Simulation summary

Formula & Space group & Functional & Result \\
\hline
BaEuSiS4 & No. 11 & r2SCAN+rVV10 & net magnetization 0.47 T \\
CaFeTeO6 & No. 149 & r2SCAN+U & effective hole mass parallel to the ab plane 3.2 m_e; effective mass of holes in the c direction 11 m_e \\
Sc4AsSe4 & No. 87 & DFT-r2SCAN & Sc 3d orbital occupancy per atom 1.8; As 4s orbital occupancy per atom 1.6; E_F-referenced center of mass of the occupied As 4s partial DOS -10.76 eV; As 4p orbital occupancy per atom 4.0; E_F-referenced center of mass of the occupied As 4p partial DOS -2.43 eV; Se 4p orbital occupancy per atom 4.8 \\
MgGaF6 & No. 225 & DFT-r2SCAN & unscreened free-carrier plasma energy ħω_p 1.55 eV; lowest plasmon energy ħω_pl 1.58 eV; energy width of the transparent range above the plasmon 10.75 eV; solar absorptance of an opaque sample 80 %; fraction of daylight transmitted by a 10-nm-thick film 100 %; average interband ε₂ between 800 and 2500 nm 0.83 \\
Ti2Mn2Sn & Cmmm & DFT-r2SCAN & DOS at E_F 0.74 per eV per atom \\
Ta3Si & No. 62 & DFT-r2SCAN & unscreened free-carrier plasma energy ħω_p 2.39 eV; lowest bare plasma energy over all polarisations 1.92 eV; lowest plasmon energy ħω_pl 21.04 eV; solar absorptance of an opaque sample 42 %; fraction of daylight transmitted by a 10-nm-thick film 18 %; hyperbolic spectral bandwidth Δ(ħω) 0.00 eV \\
Pt5ZnGa2 & No. 65 & DFT-r2SCAN & average volume per atom 14.7 Å^3/atom \\
K2ZrTiO5 & No. 36 & r2SCAN shifted to the HSE06 gap & index of refraction for a-polarized light (589 nm) 1.89; refractive index n_b at 589 nm 1.90; n_c(589 nm) 1.88 \\